At the PBEsol+DMFT level, Ru3ScB2 (space group P6/mmm, No. 191) shows a highest long-lived on-site d-electron moment in the paramagnetic (PM) phase of 0.109 Bohr magnetons, a max. instantaneous d moment of 1.504 Bohr magnetons and a mass enhancement factor of 1.176.
At the PBEsol+DMFT level, AlRhBr6 (space group C2, No. 5) (lattice fixed to that of RhAlCl6) shows a highest long-lived on-site d-electron moment in the paramagnetic (PM) phase of 0.000 Bohr magnetons and a max. instantaneous d moment of 1.120 Bohr magnetons.
At the PBEsol+DMFT level, Ni4Mn (space group I4/m, No. 87) shows a highest long-lived on-site d-electron moment in the paramagnetic (PM) phase of 3.337 Bohr magnetons and a max. instantaneous d moment of 3.540 Bohr magnetons.
At the PBEsol+DMFT level, CoIrMnGe (space group F-43m, No. 216) (at p = 12 GPa) shows a highest long-lived on-site d-electron moment in the paramagnetic (PM) phase of 3.492 Bohr magnetons and a max. instantaneous d moment of 3.658 Bohr magnetons.